Calculated properties

TaSe$_2$ (tantalum selenide) in P6$_3$/mmc, hexagonal, Cl at the Se position, on 1 of 16 sublattice sites by rev-vdW-DF2 -> density of states within about 0.4 eV of the Fermi energy 0.571 states/eV per atom
Ge5 Si1 in Imm2, orthorhombic, (010)-oriented surface, H-terminated 12.1 Å slab by optB88-vdW -> ionization potential 4.56 eV
SrEuSi3Ge in Imm2 by DFT (PBEsol) -> crystallographic density D$_x$ 5.098 g/cc, mean nearest-neighbour distance 2.601 Å, cell parameter a 4.286 Å, lattice parameter b 4.382 Å, c 13.75 Å, average distance between Ge and its 3 nearest neighbours 2.417 Å
CuPt-ordered In$_{0.5}$Al$_{0.5}$P in R3m, rhombohedral, (11$\bar{2}$0)-oriented surface, 8.0 Å slab by AM05 -> ionization potential 5.47 eV
1T-HfS$_2$, 2D sheet, thickness of 4 layers by vdW-DF-cx -> cleavage energy E$_{cl}$ 0.37 J/m2
intermetallic AuIn$_2$Sn$_2$ in Fmm2, orthorhombic, (010)-oriented surface, 7.3 Å slab by DFT (PBE) -> density of states within about 0.2 eV of the Fermi energy 0.457 states/eV per atom
tungsten vanadium sulfide WVS₄ in P6̄m2 by DFT (PBEsol) (remark: doubtful: it includes the strain energy of another functional's geometry) -> formation energy -0.95 eV/atom
monoclinic ZrO$_2$ in P2$_1$/c, monoclinic, (010)-oriented surface, 5.2 Å slab by HSE06@PBE -> ionization potential 5.01 eV
NaLiTa$_2$O$_6$ (sodium lithium tantalum oxide) in R3, rhombohedral, neutral Na-on-Li antisite defect, periodic cell with 40 atoms by DFT (PBE) -> calculated energy gap between occupied and unoccupied states 3.227 eV
Al1 In1 P1 Sb1 in P3m1, trigonal by PET-OMat-S (machine-learned potential) -> V/N 28.2 Å3/atom
Al1 B2 Ga1 N4 in P3m1, trigonal, Hg at the Ga position, on 1 of 4 sublattice sites by DFT-LDA (remark: doubtful) -> calculated largest E$_g$ near the Fermi energy 2.627 eV
HfSTe in P-1 by r2SCAN+D3(BJ) -> crystallographic density D$_x$ 6.979 g/cc, mean nearest-neighbour distance 2.643 Å, average distance between Te and its 3 nearest neighbours 2.892 Å
Pd, (001)-oriented slab, film thickness ~10 Å by DFT (PBEsol) -> density of states within about 0.2 eV of the Fermi energy 2.043 states/eV per atom
Bi2Te3 in R-3m by HSE06 hybrid DFT -> calculated band gap 0.57 eV; vs measured: band gap = 0.14 eV (rhombohedral)
Al4GeO8 in C2/m, (001) surface, 22.7 Å film by LAK -> ionization potential 6.90 eV
moganite (SiO2) in C2/c, (001) surface, 3.4 Å film by WC -> calculated band gap 4.90 eV; vs measured: bulk SiO2 (phase not stated): band gap = 9.0 eV (300 K)